Computed values

## zinc-blende GaAs in F-43m, S on As's site next to interstitial H, charge +1, spin 1/2, about C3v symmetry, nucleus: As with 4 Ga at 2.42 to 2.45 Å, 4.57 Å from the atom with the most spin, mean of 3 alike
r2SCAN on HSE06 geometries results
remark: this charge is never the stable one; the isotropic part lacks core polarization; in a test radical the isotropic part was over 25% off the all-electron value
isotropic ⁷⁵As hyperfine coupling a: 30.4 MHz
axial ⁷⁵As hyperfine coupling b (A∥ = a + 2b): 14.6 MHz